crystal & space group & system & theory & remark & result \\
\hline
gamma′-TiCo3 & - & - & r2SCAN & doubtful & mean density of states in a window of roughly ±0.2 eV centred on EF 0.794 states/eV per atom; average band velocity magnitude at EF 2.915 10⁵ m/s; spin polarisation in the vicinity of the Fermi level -91.60 %; largest atomic spin magnetic moment 1.288 Bohr magnetons \\
hcp yttrium & - & (10-10)-oriented surface, thickness t = 6.2 Å & PBE & - & mean density of states in a window of roughly ±0.2 eV centred on EF 1.499 states/eV per atom \\
Rh3Te2 & Cmcm, No. 63 & (100)-oriented surface, thickness t = 5.5 Å & PBEsol & - & mean density of states in a window of roughly ±0.2 eV centred on EF 1.034 states/eV per atom \\
BeAlB & F-43m, No. 216 & (110)-oriented surface, thickness t = 8.7 Å & PBE+D3(BJ) & - & mean density of states in a window of roughly ±0.2 eV centred on EF 0.110 states/eV per atom \\
Ni3Sn4 & C2/m, No. 12 & - & PBE & - & mean density of states in a window of roughly ±0.2 eV centred on EF 0.438 states/eV per atom \\
RbTiPBr2 & P-6m2, No. 187 & - & PBE & - & mean density of states in a window of roughly ±0.2 eV centred on EF 0.271 states/eV per atom \\
AuCu5 & - & (001) surface slab, ~13 Å thick ({111} of the parent cubic lattice), outermost Cu replaced by Ni & LDA & - & mean density of states in a window of roughly ±0.2 eV centred on EF 1.026 states/eV per atom; spin polarisation in the vicinity of the Fermi level -60.17 %; largest atomic spin magnetic moment 0.519 Bohr magnetons \\
PtPb4 & P4/nbm, No. 125 & - & PBE & - & mean density of states in a window of roughly ±0.2 eV centred on EF 0.477 states/eV per atom \\